First-principles data

compound	symmetry	case	functional	remark	result
monoclinic Sr2YS3	C2/m, monoclinic	-	r2SCAN+rVV10	-	bulk modulus B_0 69 GPa
orthorhombic Rb2PtSe2	Immm, orthorhombic	-	the study of doping limits (r2SCAN+rVV10, against HSE06's band edges)	-	p-type doping limit relative to the valence band maximum -1.69 eV; n-type doping limit below the conduction band minimum 0.10 eV
tetragonal Pt6SnBi	P4mm, tetragonal	-	DFT (r2SCAN)	-	weighted surface energy of the Wulff shape 0.44 J/m2; relative area of the most exposed facet family in the Wulff construction 77 %; flatness of the crystal's equilibrium form 6.39; elongation of the Wulff shape 1; sphericity of the Wulff shape 0.55; energy of formation for a particle 5 nanometres in size -0.098 eV/atom
monoclinic SbSe2	C2/m, monoclinic	-	DD-r2SCANH with spin-orbit coupling	-	difference between the lowest direct and fundamental band gaps (E_dir − E_g) in DD-r2SCANH 0.36 eV
Zr3Ir3SiP2	P-62m	-	DFT (r2SCAN)	-	shear modulus 100 GPa; E-modulus 263 GPa
Cs7AsS2	Immm	-	HSE06+D3	-	calculated minimum direct energy gap 1.20 eV; calculated band gap with SOC 1.04 eV; D_calc 4.28 g/cm3; energy relative to competing phases 47 meV per atom
cubic CdBe3Te4	P-43m, cubic	-	r2SCAN+rVV10	-	shear modulus 29 GPa; E-modulus 74 GPa
hexagonal LiTaO2	P6_3/mmc, hexagonal	hydrogen interstitial defect (H_i)	the study of a defect (r2SCAN+rVV10, against HSE06's band edges)	-	defect formation energy E_f (E_F at midgap, most favorable chemical potentials) 2.80 eV; formation energy of H_i⁺ at the VBM 1.45 eV
cubic Co2Ni3(111) surface	P4_132, cubic	slab: large	DFT (r2SCAN)	-	adsorption energy of H2O calculated with the r²SCAN functional -0.65 eV; adsorption energy of NH3 calculated with the r²SCAN functional -1.05 eV; r2SCAN adsorption energy difference (H2O minus NH3) 0.40 eV
monoclinic TeSe4(11-2) surface	Cc, monoclinic	-	r2SCAN+rVV10	perhaps lowered by a distortion	surface energy per unit area 0.20 J/m2
tetragonal NdOsGeSi2(100) surface	I4mm, tetragonal	-	DFT (r2SCAN)	-	surface energy per unit area 1.41 J/m2
cubic LiCu3N	Pm-3m, cubic	-	DFT (r2SCAN)	-	atomic volume 11.5 Å3/atom